DFT results

h-BN, aluminum substituting for boron adjacent to beryllium substituting for boron, at the measured lattice, charge -1, atom: Be with 3 N at 1.55 to 1.62 Å, part of the defect / r2SCAN ΔSCF (remark: such values missed their lab check, which had only other elements; functionals differ on Be's initial-state shifts) / initial-state part of the Be 1s shift (relative to Be on B's site at charge -1): 1.06 eV / final-state (screening) part of the Be 1s shift (relative to Be on B's site at charge -1): -0.02 eV
monoclinic Ga2O3, beryllium substituting for gallium adjacent to tin substituting for gallium, charge 0, on the Ga site with 4 O at 1.84 to 1.87 Å and the Ga site with 6 O at 1.94 to 2.08 Å, atom: Be with 4 O at 1.62 to 1.91 Å, part of the defect / r2SCAN ΔSCF (remark: such values missed their lab check, which had only other elements; functionals differ on Be's initial-state shifts) / initial-state part of the Be 1s shift (relative to Be on Ga's site at charge -1): 0.26 eV / final-state (screening) part of the Be 1s shift (relative to Be on Ga's site at charge -1): 0.07 eV
cubic BAs, antisite arsenic on the boron sublattice adjacent to beryllium substituting for boron, charge -1, atom: Be with 4 As at 2.12 to 2.14 Å, part of the defect / r2SCAN ΔSCF (remark: such values missed their lab check, which had only other elements; one k-point can split like atoms by about 0.3 eV; functionals differ on Be's initial-state shifts) / initial-state part of the Be 1s shift (relative to Be on B's site at charge -1): 0.24 eV / final-state (screening) part of the Be 1s shift (relative to Be on B's site at charge -1): -0.01 eV
4H-SiC [P63mc], Be on Si's site next to F on C's site, 4H polytype, charge +1, on the C site with 4 Si at 1.89 Å and the Si site with 4 C at 1.89 to 1.90 Å, atom: Be with 3 C at 1.79 to 1.80 Å, part of the defect / r2SCAN ΔSCF (remark: such values missed their lab check, which had only other elements; functionals differ on Be's initial-state shifts) / initial-state part of the Be 1s shift (relative to Be on Si's site at charge -2): 1.43 eV / final-state (screening) part of the Be 1s shift (relative to Be on Si's site at charge -2): 0.36 eV
α-BeO, missing oxygen atom, charge -2, atom: Be with 3 O at 1.60 to 1.71 Å and 3 Be at 2.11 to 2.23 Å, 2.1 Å from the defect / r2SCAN ΔSCF (remark: such values missed their lab check, which had only other elements; functionals differ on Be's initial-state shifts) / initial-state part of the Be 1s shift (relative to the perfect crystal): -2.59 eV / final-state (screening) part of the Be 1s shift (relative to the perfect crystal): -0.70 eV
C [Fd-3m], Be on C's site next to N on C's site, charge -1, atom: Be with 3 C at 1.64 Å and 1 N at 1.65 Å, part of the defect / r2SCAN ΔSCF (remark: such values missed their lab check, which had only other elements; one k-point can split like atoms by about 0.3 eV; functionals differ on Be's initial-state shifts) / initial-state part of the Be 1s shift (relative to Be on C's site at charge -2): 1.83 eV / final-state (screening) part of the Be 1s shift (relative to Be on C's site at charge -2): 0.15 eV
CuAu-I ordered In0.5Ga0.5As, beryllium substituting for gallium adjacent to sulfur substituting for arsenic, In and Ga in alternate (001) planes (the real alloy is mostly random), charge 0, atom: Be with 1 S at 2.31 Å and 3 As at 2.31 to 2.32 Å, part of the defect / r2SCAN ΔSCF (remark: such values missed their lab check, which had only other elements; one k-point can split like atoms by about 0.3 eV; functionals differ on Be's initial-state shifts) / initial-state part of the Be 1s shift (relative to Be on Ga's site at charge -1): 0.62 eV / final-state (screening) part of the Be 1s shift (relative to Be on Ga's site at charge -1): 0.15 eV